* trigonal Pb$_{2}$Cd$_{6}$S$_{7}$Se (P3m1, No. 156): r2SCAN0 onset of strong absorption (10 per μm) 3.576 eV, reflectance at 589 nm 16.52 %, refractive index at 589 nm 2.369, extinction coefficient at 589 nm 0.000, refractive index at 193 nm 2.515, extinction coefficient at 193 nm 1.433
* 4H-SnS2 (P63mc): r2SCAN+D3(BJ) onset of strong absorption (10 per μm) 2.748 eV, reflectance at 589 nm 25.51 %, refractive index at 589 nm 3.041, extinction coefficient at 589 nm 0.024, refractive index at 193 nm 2.490, extinction coefficient at 193 nm 2.379; vs observed: SnS2 (P-3m1): refractive index 2.85 (in the basal plane)
* CaCu2SiTe3S (Pc): DFT (r2SCAN) onset of strong absorption (10 per μm) 2.127 eV, reflectance at 589 nm 33.87 %, refractive index at 589 nm 3.734, extinction coefficient at 589 nm 0.419, refractive index at 193 nm 1.889, extinction coefficient at 193 nm 1.933
* tetragonal MgSnS$_{2}$ (P4/nmm, No. 129), in the MgSnSe$_{2}$ lattice: DFT (r2SCAN) (remark: doubtful) onset of strong absorption (10 per μm) 1.746 eV, extinction coefficient at 589 nm 0.973
* monoclinic Sr$_{3}$MoO$_{6}$ (C2/m, No. 12), pressurized to 10 GPa: GW (G0W0 from r2SCAN) onset of strong absorption (10 per μm) 4.561 eV, reflectance at 589 nm 12.96 %, refractive index at 589 nm 2.125, extinction coefficient at 589 nm 0.000, refractive index at 193 nm 1.481, extinction coefficient at 193 nm 1.013
* rhombohedral LiCa$_{2}$AgCl$_{6}$ (R3, No. 146), pressurized to 2 GPa: HSEsol onset of strong absorption (10 per μm) 6.405 eV, reflectance at 589 nm 7.731 %, refractive index at 589 nm 1.770, extinction coefficient at 589 nm 0.000, refractive index at 193 nm 2.318, extinction coefficient at 193 nm 0.160
* ScBiO4 (Cmmm), +0.5% biaxial strain in the (010) plane: MN12-SX onset of strong absorption (10 per μm) 3.401 eV, reflectance at 589 nm 14.92 %, refractive index at 589 nm 2.259, extinction coefficient at 589 nm 0.001, refractive index at 193 nm 2.197, extinction coefficient at 193 nm 0.517
* NaNbWO6 (P-421m): DD-r2SCANH onset of strong absorption (10 per μm) 5.201 eV, reflectance at 589 nm 13.31 %, refractive index at 589 nm 2.149, extinction coefficient at 589 nm 0.000, refractive index at 193 nm 2.425, extinction coefficient at 193 nm 1.319
* rhombohedral Y$_{2}$ScGaO$_{6}$ (R$\bar{3}$, No. 148): DFT (r2SCAN) onset of strong absorption (10 per μm) 5.713 eV, reflectance at 589 nm 12.44 %, refractive index at 589 nm 2.090, extinction coefficient at 589 nm 0.000, refractive index at 193 nm 2.842, extinction coefficient at 193 nm 0.790
* trigonal Pb$_{5}$ZnS$_{3}$Te$_{3}$ (P3m1, No. 156), in the Pb$_{5}$CdS$_{3}$Te$_{3}$ lattice: evGW0@r2SCAN onset of strong absorption (10 per μm) 1.698 eV, reflectance at 589 nm 49.69 %, refractive index at 589 nm 5.401, extinction coefficient at 589 nm 1.403, refractive index at 193 nm 1.180, extinction coefficient at 193 nm 1.788
* Mg2Ge5ZnO8 (P4mm), at 1 GPa: hybrid DFT (HSE06) onset of strong absorption (10 per μm) 3.828 eV, reflectance at 589 nm 16.92 %, refractive index at 589 nm 2.398, extinction coefficient at 589 nm 0.000, refractive index at 193 nm 2.138, extinction coefficient at 193 nm 1.534
* orthorhombic MgGa$_{2}$SnN$_{4}$ (Pmm2, No. 25): hybrid DFT (HSE06) onset of strong absorption (10 per μm) 3.832 eV, refractive index at 193 nm 2.656, extinction coefficient at 193 nm 0.824
* foordite tin niobate: DFT (r2SCAN) onset of strong absorption (10 per μm) 2.518 eV, reflectance at 589 nm 24.61 %, refractive index at 589 nm 2.961, refractive index at 193 nm 1.942, extinction coefficient at 193 nm 1.615
* trigonal ScTlSe$_{2}$O$_{8}$ (P$\bar{3}$m1, No. 164): DFT (PBEsol) onset of strong absorption (10 per μm) 4.210 eV, reflectance at 589 nm 10.73 %, refractive index at 589 nm 1.974, extinction coefficient at 589 nm 0.000, refractive index at 193 nm 2.406, extinction coefficient at 193 nm 0.954
* monoclinic Cu$_{2}$SiSe$_{3}$ (Cc, No. 9), (100) plane strained biaxially by +3%: DFT (PBEsol) onset of strong absorption (10 per μm) 0.984 eV, reflectance at 589 nm 33.50 %, refractive index at 589 nm 3.301, extinction coefficient at 589 nm 1.165, refractive index at 193 nm 2.092, extinction coefficient at 193 nm 2.018
* monoclinic CsTaSb$_{2}$O$_{8}$ (C2/m, No. 12), in the CsTaAs$_{2}$O$_{8}$ lattice: DFT (PBEsol) onset of strong absorption (10 per μm) 3.169 eV, reflectance at 589 nm 13.24 %, refractive index at 589 nm 2.144, extinction coefficient at 589 nm 0.000, refractive index at 193 nm 1.623, extinction coefficient at 193 nm 1.045
* orthorhombic C$_{2}$N$_{2}$O (Cmce, No. 64): r2SCAN+D3(BJ) onset of strong absorption (10 per μm) 6.758 eV, reflectance at 589 nm 5.388 %, refractive index at 589 nm 1.605, extinction coefficient at 589 nm 0.000, refractive index at 193 nm 2.099, extinction coefficient at 193 nm 0.079
* BaAgAlF6 (P312): DFT (r2SCAN) onset of strong absorption (10 per μm) 6.727 eV, reflectance at 589 nm 3.758 %, refractive index at 589 nm 1.481, extinction coefficient at 589 nm 0.000, refractive index at 193 nm 1.698, extinction coefficient at 193 nm 0.053
* MgTe (F-43m), -1.5% uniaxial strain along [111]: DFT (PBEsol) onset of strong absorption (10 per μm) 3.440 eV, reflectance at 589 nm 21.62 %, refractive index at 589 nm 2.739, extinction coefficient at 589 nm 0.001, refractive index at 193 nm 1.412, extinction coefficient at 193 nm 2.495
* InAlCl6 (C2), +1.5% uniaxial strain along [100]: EV93 onset of strong absorption (10 per μm) 4.632 eV, reflectance at 589 nm 9.008 %, refractive index at 589 nm 1.858, extinction coefficient at 589 nm 0.000, refractive index at 193 nm 2.291, extinction coefficient at 193 nm 0.298
* orthorhombic Cu$_{2}$CoI$_{4}$ (Fmm2, No. 42), biaxially strained by +2.25% in the (001) plane, cell otherwise fixed: DFT (r2SCAN) onset of strong absorption (10 per μm) 1.288 eV, reflectance at 589 nm 14.24 %, refractive index at 589 nm 2.012, extinction coefficient at 589 nm 0.559, refractive index at 193 nm 2.551, extinction coefficient at 193 nm 1.071
* scheelite-type lutetium vanadate (I4$_{1}$/a, No. 88), +2% uniaxial deformation along [110]: hybrid DFT (HSE06) onset of strong absorption (10 per μm) 4.576 eV, reflectance at 589 nm 15.18 %, refractive index at 589 nm 2.276, extinction coefficient at 589 nm 0.000, refractive index at 193 nm 2.263, extinction coefficient at 193 nm 1.069
* tetragonal Ge$_{2}$SiN$_{4}$ (I$\bar{4}$2d, No. 122): DFT (r2SCAN) onset of strong absorption (10 per μm) 4.905 eV, reflectance at 589 nm 15.08 %, refractive index at 589 nm 2.270, extinction coefficient at 589 nm 0.000, refractive index at 193 nm 2.758, extinction coefficient at 193 nm 0.801
* tetragonal nickel tantalate (P4$_{2}$/mnm, No. 136): DFT (r2SCAN) onset of strong absorption (10 per μm) 3.603 eV, reflectance at 589 nm 18.10 %, refractive index at 589 nm 2.481, extinction coefficient at 589 nm 0.000, refractive index at 193 nm 2.013, extinction coefficient at 193 nm 1.287
* trigonal SrPb$_{2}$Te$_{3}$ (P$\bar{3}$m1, No. 164), in the SrCa$_{2}$Te$_{3}$ lattice: DFT (PBEsol) onset of strong absorption (10 per μm) 1.810 eV, reflectance at 589 nm 51.33 %, refractive index at 589 nm 5.708, extinction coefficient at 589 nm 1.384, refractive index at 193 nm 1.081, extinction coefficient at 193 nm 1.465
* Zn5CdSiO8 (Immm): DFT (r2SCAN) onset of strong absorption (10 per μm) 3.810 eV, reflectance at 589 nm 12.49 %, refractive index at 589 nm 2.093, extinction coefficient at 589 nm 0.006, refractive index at 193 nm 1.963, extinction coefficient at 193 nm 0.697
* monoclinic BaSrO$_{4}$ (C2/m, No. 12), pressurized to 4 GPa: evGW@r2SCAN onset of strong absorption (10 per μm) 6.685 eV, reflectance at 589 nm 8.339 %, refractive index at 589 nm 1.812, extinction coefficient at 589 nm 0.000, refractive index at 193 nm 2.099, extinction coefficient at 193 nm 0.075
* orthorhombic Ga$_{2}$AlN$_{2}$P (Imm2, No. 44): B1WC onset of strong absorption (10 per μm) 3.872 eV, reflectance at 589 nm 20.45 %, refractive index at 589 nm 2.651, extinction coefficient at 589 nm 0.020, refractive index at 193 nm 2.939, extinction coefficient at 193 nm 1.895
* hexagonal CaSc$_{2}$HfO$_{6}$ (P$\bar{6}$m2, No. 187): DFT (r2SCAN) onset of strong absorption (10 per μm) 4.281 eV, reflectance at 589 nm 13.73 %, refractive index at 589 nm 2.177, extinction coefficient at 589 nm 0.026, refractive index at 193 nm 2.491, extinction coefficient at 193 nm 0.940
* Sr3WO6 (C2/m): CAM-B3LYP onset of strong absorption (10 per μm) 8.048 eV, reflectance at 589 nm 8.242 %, refractive index at 589 nm 1.805, extinction coefficient at 589 nm 0.000, refractive index at 193 nm 2.047, extinction coefficient at 193 nm 0.000
* AuAlSnSe4 (I-4): hybrid DFT (HSE06) onset of strong absorption (10 per μm) 2.400 eV, reflectance at 589 nm 25.72 %, refractive index at 589 nm 3.044, extinction coefficient at 589 nm 0.192, refractive index at 193 nm 2.256, extinction coefficient at 193 nm 1.647
* orthorhombic MgZn$_{5}$SiO$_{8}$ (Immm, No. 71): DFT (PBEsol) onset of strong absorption (10 per μm) 3.794 eV, reflectance at 589 nm 13.26 %, refractive index at 589 nm 2.146, extinction coefficient at 589 nm 0.004, refractive index at 193 nm 2.003, extinction coefficient at 193 nm 0.690